InVO4 (space group Cmcm) | r²SCAN | mean sound velocity (Debye average): 3.43 km s⁻¹ | max. P-wave velocity V$_{P}$ over all directions: 6.78 km s⁻¹ | min. single-crystal sound speed (all directions): 2.79 km s⁻¹ | acoustic impedance Z (polycrystal): 26.3 MRayl | Cahill minimum thermal conductivity κ$_{min}$ at 300 K: 1.01 W/m-K
2H-CuAlO2 (space group P63/mmc) | r²SCAN | mean sound velocity (Debye average): 4.49 km s⁻¹ | max. P-wave velocity V$_{P}$ over all directions: 10.79 km s⁻¹ | min. single-crystal sound speed (all directions): 2.86 km s⁻¹ | acoustic impedance Z (polycrystal): 39.7 MRayl | Cahill minimum thermal conductivity κ$_{min}$ at 300 K: 1.45 W/m-K
trigonal ZnAlON (space group P3m1) | r²SCAN | mean sound velocity (Debye average): 4.79 km s⁻¹ | max. P-wave velocity V$_{P}$ over all directions: 8.72 km s⁻¹ | min. single-crystal sound speed (all directions): 3.92 km s⁻¹ | acoustic impedance Z (polycrystal): 37.0 MRayl | Cahill minimum thermal conductivity κ$_{min}$ at 300 K: 1.41 W/m-K
orthorhombic BaSrTa$_{2}$O$_{7}$ (space group Immm) | r²SCAN | mean sound velocity (Debye average): 3.50 km s⁻¹ | max. P-wave velocity V$_{P}$ over all directions: 6.89 km s⁻¹ | min. single-crystal sound speed (all directions): 2.49 km s⁻¹ | acoustic impedance Z (polycrystal): 41.2 MRayl | Cahill minimum thermal conductivity κ$_{min}$ at 300 K: 0.99 W/m-K
LiGaMo2O8 (space group P-1) | r²SCAN | mean sound velocity (Debye average): 2.97 km s⁻¹ | max. P-wave velocity V$_{P}$ over all directions: 6.25 km s⁻¹ | min. single-crystal sound speed (all directions): 1.86 km s⁻¹ | acoustic impedance Z (polycrystal): 20.8 MRayl | Cahill minimum thermal conductivity κ$_{min}$ at 300 K: 0.94 W/m-K
wurtzite-derived Zn$_{2}$PN$_{3}$ | r²SCAN | mean sound velocity (Debye average): 4.89 km s⁻¹ | max. P-wave velocity V$_{P}$ over all directions: 8.31 km s⁻¹ | min. single-crystal sound speed (all directions): 4.11 km s⁻¹ | acoustic impedance Z (polycrystal): 42.5 MRayl | Cahill minimum thermal conductivity κ$_{min}$ at 300 K: 1.45 W/m-K
monoclinic RhSnS (space group P2$_{1}$/c) | r²SCAN | mean sound velocity (Debye average): 3.46 km s⁻¹ | max. P-wave velocity V$_{P}$ over all directions: 5.89 km s⁻¹ | min. single-crystal sound speed (all directions): 2.62 km s⁻¹ | acoustic impedance Z (polycrystal): 40.8 MRayl | Cahill minimum thermal conductivity κ$_{min}$ at 300 K: 0.83 W/m-K
orthorhombic MnVSbO$_{6}$ (space group Pbcn) | r2SCAN+U | mean sound velocity (Debye average): 4.04 km s⁻¹ | max. P-wave velocity V$_{P}$ over all directions: 7.59 km s⁻¹ | min. single-crystal sound speed (all directions): 3.18 km s⁻¹ | acoustic impedance Z (polycrystal): 36.6 MRayl | Cahill minimum thermal conductivity κ$_{min}$ at 300 K: 1.28 W/m-K
triclinic Ag$_{2}$CdSiTe$_{3}$Se (space group P1) | r2SCAN+rVV10 | mean sound velocity (Debye average): 1.70 km s⁻¹ | max. P-wave velocity V$_{P}$ over all directions: 3.53 km s⁻¹ | min. single-crystal sound speed (all directions): 1.13 km s⁻¹ | acoustic impedance Z (polycrystal): 18.7 MRayl | Cahill minimum thermal conductivity κ$_{min}$ at 300 K: 0.36 W/m-K
chalcopyrite ZnSnP2 (space group I-42d) | r²SCAN | mean sound velocity (Debye average): 3.41 km s⁻¹ | max. P-wave velocity V$_{P}$ over all directions: 5.71 km s⁻¹ | min. single-crystal sound speed (all directions): 2.53 km s⁻¹ | acoustic impedance Z (polycrystal): 24.2 MRayl | Cahill minimum thermal conductivity κ$_{min}$ at 300 K: 0.74 W/m-K
orthorhombic lithium nickel vanadate (LiNiVO$_{4}$) (space group Imma) | r2SCAN+U | mean sound velocity (Debye average): 4.50 km s⁻¹ | max. P-wave velocity V$_{P}$ over all directions: 7.91 km s⁻¹ | min. single-crystal sound speed (all directions): 3.60 km s⁻¹ | acoustic impedance Z (polycrystal): 32.0 MRayl | Cahill minimum thermal conductivity κ$_{min}$ at 300 K: 1.44 W/m-K
Ni2FeSbO6 (space group R3) | r²SCAN | mean sound velocity (Debye average): 4.20 km s⁻¹ | max. P-wave velocity V$_{P}$ over all directions: 7.29 km s⁻¹ | min. single-crystal sound speed (all directions): 3.67 km s⁻¹ | acoustic impedance Z (polycrystal): 44.5 MRayl | Cahill minimum thermal conductivity κ$_{min}$ at 300 K: 1.35 W/m-K
tetragonal ordered Mg$_{0.2}$Cd$_{0.8}$Se (space group I$\bar{4}$) | r2SCAN+rVV10 | mean sound velocity (Debye average): 1.89 km s⁻¹ | max. P-wave velocity V$_{P}$ over all directions: 4.00 km s⁻¹ | min. single-crystal sound speed (all directions): 1.26 km s⁻¹ | acoustic impedance Z (polycrystal): 19.5 MRayl | Cahill minimum thermal conductivity κ$_{min}$ at 300 K: 0.42 W/m-K
orthorhombic Zn$_{2}$InPN$_{4}$ (space group Pmn2$_{1}$) | r²SCAN | mean sound velocity (Debye average): 4.28 km s⁻¹ | max. P-wave velocity V$_{P}$ over all directions: 7.69 km s⁻¹ | min. single-crystal sound speed (all directions): 3.42 km s⁻¹ | acoustic impedance Z (polycrystal): 42.3 MRayl | Cahill minimum thermal conductivity κ$_{min}$ at 300 K: 1.29 W/m-K
monoclinic Gd$_{3}$SbO$_{3}$ (space group C2/m) | r²SCAN | mean sound velocity (Debye average): 2.67 km s⁻¹ | max. P-wave velocity V$_{P}$ over all directions: 4.90 km s⁻¹ | min. single-crystal sound speed (all directions): 2.24 km s⁻¹ | acoustic impedance Z (polycrystal): 35.7 MRayl | Cahill minimum thermal conductivity κ$_{min}$ at 300 K: 0.67 W/m-K
monoclinic ScB$_{3}$O$_{6}$ (space group C2) | r²SCAN | mean sound velocity (Debye average): 2.98 km s⁻¹ | max. P-wave velocity V$_{P}$ over all directions: 10.85 km s⁻¹ | min. single-crystal sound speed (all directions): 1.58 km s⁻¹ | acoustic impedance Z (polycrystal): 16.9 MRayl | Cahill minimum thermal conductivity κ$_{min}$ at 300 K: 1.18 W/m-K